| compound | symmetry | system | functional | remark | result | experimental value |
|---|---|---|---|---|---|---|
| monoclinic GaAlSe₃ | No. 9 | - | hybrid DFT (HSE06) | - | calculated band gap 2.48 eV | - |
| tetragonal KSrNb₂O₆ | No. 123 | - | r²SCAN+rVV10 | - | shear modulus 112 GPa; Young's modulus 284 GPa | - |
| rhombohedral Zr₆Ti₁₂O | No. 166 | (01-11)-oriented surface | DFT (r2SCAN) | - | surface energy 1.85 J/m2 | - |
| tetragonal Hf₂TaGe₂ | No. 127 | - | DFT (r2SCAN) | - | ratio of the second-greatest to the greatest of the three principal plasma energies 1; share of sunlight that a flat surface absorbs 48 %; transmittance of daylight through a film 200 nm thick 0.00 %; plasmonic quality −ε1/ε2 at 555 nm 0.00; reflectance at 555 nm 46 %; contrast of the reflectance between polarisations at 555 nm 6 points | - |
| orthorhombic Cd₅Se₄S | No. 44 | - | Boltzmann equation in r²SCAN+rVV10 | - | share of the lattice thermal conductivity that is tunnelling between modes at 300 K by the Boltzmann equation in r2SCAN 3.22 %; ratio of the best direction's lattice thermal conductivity to the worst's at 300 K by the Boltzmann equation in r2SCAN 1.28; lattice thermal conductivity in its worst direction at 300 K by the Boltzmann equation in r2SCAN 4.12 W/(m K); mean width of the phonons, as a share of their frequency, at 300 K by the Boltzmann equation in r2SCAN 2.36 %; mean lattice thermal conductivity in r2SCAN with dispersion forces at 300 K 4.79 W/(m K) | - |
| cubic Ca₅Ir₆O₁₈ | No. 204 | - | DFT (r2SCAN) | only rough, in a semimetal | ratio of the second-greatest to the greatest of the three principal plasma energies 0.88 | - |
| monoclinic Mg₂ZnTe₃ | No. 9 | - | hybrid DFT (HSE06) | - | net magnetic moment 0.00 μB/atom | - |
| trigonal GaGeO₃ | No. 162 | temperature: 300 | hybrid DFT (HSE06) | - | lattice thermal conductivity in its best direction at 300 K by the Boltzmann equation in HSE06 44.23 W/(m K); mean lattice thermal conductivity with one isotope of each element at 300 K by the Boltzmann equation in HSE06 38.28 W/(m K); share of the heat-carrying phonons' scattering that is by four-phonon collisions at 300 K by the Boltzmann equation in HSE06 3.0 %; free path beyond which half of the heat is carried at 300 K by the Boltzmann equation in HSE06 282.5 nm; lattice thermal conductivity along a at 300 K by the Boltzmann equation in HSE06 44.23 W/(m K); lattice thermal conductivity along b at 300 K by the Boltzmann equation in HSE06 44.23 W/(m K) | - |
| Cd4Te3Se | Pmm2 | - | r²SCAN+rVV10 | - | volume 33.0 Å³/atom | - |
| scheelite-type LuVO4 | I41/a | temperature: 300, grain: 20 | DFT (PBEsol) | - | lattice thermal conductivity in its best direction at 300 K by the Boltzmann equation in PBEsol 5.88 W/(m K); mean lattice thermal conductivity with one isotope of each element at 300 K by the Boltzmann equation in PBEsol 5.57 W/(m K); share of the heat-carrying phonons' scattering that is by four-phonon collisions at 300 K by the Boltzmann equation in PBEsol 3.3 %; free path beyond which half of the heat is carried at 300 K by the Boltzmann equation in PBEsol 30.2 nm; lattice thermal conductivity along a at 300 K by the Boltzmann equation in PBEsol 5.88 W/(m K); lattice thermal conductivity along b at 300 K by the Boltzmann equation in PBEsol 5.88 W/(m K) | LuVO4 (zircon type, I41/amd): thermal conductivity = 7.96 W/(m K) (along a) |
| tetragonal Zn₂SbI | No. 122 | - | perturbation theory (r²SCAN) | - | electronic permittivity, as AMSET was given it 7.7 | - |
| hexagonal InGaO₃ | No. 194 | temperature: 300, grain: 20, mass of: In, mass: 45.0 | Boltzmann equation in r²SCAN, with In's mass set to 45 | - | share of the lattice thermal conductivity that is tunnelling between modes at 300 K by the Boltzmann equation in r2SCAN, with one element's mass changed 1.00 %; share of the heat-carrying phonons' scattering that is by four-phonon collisions at 300 K by the Boltzmann equation in r2SCAN, with one element's mass changed 3.0 %; free path beyond which half of the heat is carried at 300 K by the Boltzmann equation in r2SCAN, with one element's mass changed 58.9 nm; lattice thermal conductivity along a at 300 K by the Boltzmann equation in r2SCAN, with one element's mass changed 26.37 W/(m K); lattice thermal conductivity along b at 300 K by the Boltzmann equation in r2SCAN, with one element's mass changed 26.37 W/(m K); lattice thermal conductivity along c at 300 K by the Boltzmann equation in r2SCAN, with one element's mass changed 22.13 W/(m K) | - |